First-principles data

| Formula | Symmetry | Functional | Result |
|---|---|---|---|
| Ba2In2As2P | C2/m | r²SCAN+rVV10 | reflectance at a wavelength of 450 nm 37 %; reflectance at a wavelength of 550 nm 33 %; reflectance at a wavelength of 633 nm 31 %; reflectance at a wavelength of 650 nm 30 % |
| Mg2ZnAsN | P4/mmm | DFT-r2SCAN | shear modulus G 67.7 GPa; Young's modulus 166 GPa; Poisson's ratio σ 0.23; density ρ 4.65 g/cm3; inverse volume compressibility 102 GPa; universal anisotropy index A^U 0.08 |